- TiAu3Zn2 (space group P4/mmm, No. 123), (110)-oriented surface, t_film = 6.5 Å: DFT-r2SCAN net magnetic moment μ 0.2 μ_B/atom
- Ba3Cu2O5, (010)-oriented film, slab thickness of about 8 Å, indexed in the ordered cell, Ba atoms nearest the surface replaced with Sr: HSEsol net magnetic moment μ 0.1 μ_B/atom
- MnCo4Ga5 (space group P4/mmm, No. 123), (110)-oriented surface, t_film = 4.0 Å: DFT-PBEsol net magnetic moment μ 0.7 μ_B/atom
- Mn2AlSi (space group I4/mmm): PBEsol+SOC net magnetic moment μ 1.1 μ_B/atom
- Ca2Co3O8 (space group C2/m, No. 12): N12 net magnetic moment μ 0.2 μ_B/atom
- FeNi4 (space group I4/m): DFT-PBEsol net magnetic moment μ 1.0 μ_B/atom; vs experiment: Ni0.8Fe0.2 (alloy, Fm-3m): saturation moment per atom 1 μB
- FeBi2HfO6 (space group P21/c, No. 14): DFT-PBEsol net magnetic moment μ 0.4 μ_B/atom
- GdRu4Sn6 (space group I-42m, No. 121), (001)-oriented surface, t_film = 9.8 Å: DFT-HSE06 net magnetic moment μ 0.7 μ_B/atom
- Na3CoO2 (space group P42/mnm, No. 136), (100)-oriented surface, t_film = 9.3 Å: HISS net magnetic moment μ 0.3 μ_B/atom
- NbFeS5 (space group P21/m, No. 11): r²SCAN+rVV10 net magnetic moment μ 0.2 μ_B/atom
- TiRhCoSn (space group F-43m, No. 216), (110)-oriented surface, t_film = 4.4 Å: DFT-r2SCAN (remark: not the ground state; doubtful: the cells may be in different spin or electronic states, so their differences needn't come from the stated change) net magnetic moment μ 0.1 μ_B/atom
- FePt5Zn4 (space group P4/mmm, No. 123), (101)-oriented surface, t_film = 11.1 Å: DFT-PBEsol net magnetic moment μ 0.4 μ_B/atom